First-principles data

crystal & symmetry & theory & Δa/a (%) per 1% ΔV/V & % change in c per 1% change in cell volume \\
\hline
Ba2CaC6O6N6 & R-3, #148 & r2SCAN & 0.11 & 0.78 \\